First-principles data

We ran r2SCAN+rVV10 on Cd12Zn4TeSe15 [R3m] and found that its bulk modulus is 56 GPa.

We ran derived from a search for surface states (r2SCAN) on CdBe4Te5 [I-4m2] (remark: may differ on a face or cut of like energy) and found that its share of the crystal's semilocal gap that the face keeps is 89 %.

We ran r2SCAN on Nd3Zn4Si4 [Immm] and found that its density is 6.25 g/cm³, its energy above competing phases is 5 meV/atom and its states at Fermi level is 0.28 per eV per atom.

We ran r2SCAN on Th3RuTe2(021) surface [C2/m] and found that its surface energy is 0.90 J/m².

We ran r2SCAN+rVV10 on stannite CuZn2InS4 and found that its bulk modulus is 79 GPa.

When Cu5Zn4Te3O18(112) surface [C2/c] is calculated with r2SCAN, the surface energy is 0.98 J/m².

We ran r2SCAN+U on NiGeTeO6 [P42nm] and found that its net magnetic moment is 0.00 μB per atom.

We ran r2SCAN on NaNi5As3 [Cmcm] and found that its net magnetic moment is 0.00 μB per atom.

We ran r2SCAN on Cr5Te4Se4 [C2/m] and found that its elongation of the equilibrium shape is 1.25, its flatness of the equilibrium shape is 1.13, its share of the equilibrium shape on its main form of face is 57 %, its mean surface energy of the equilibrium shape is 0.43 J/m², its formation energy of a 5 nm particle is -0.521 eV per atom and its sphericity of the equilibrium shape is 0.85.

We ran r2SCAN on NiZnGa [Pnma] and found that its bulk modulus is 130 GPa.

We ran HSE06 on YAlO3 [Pnma] and found that its calculated least direct gap is 7.46 eV, its density is 5.37 g/cm³ and its energy above competing phases is 7 meV/atom. Experiment gives YAlO3 (Pnma) a density of 5.35 g/cm³ (orthorhombic perovskite).

When K4Hf5O12 [P-3m1] is calculated with r2SCAN+rVV10, the calculated least direct gap is 3.70 eV.